Simulation summary

According to r2SCAN, InLuPd in P-62m, No. 189 has a magnetization M of 0.00 μB/atom.
According to r²SCAN+U, F12Fe3Ni2 in C2/m, No. 12 has a calculated density of 4.16 g/cm³.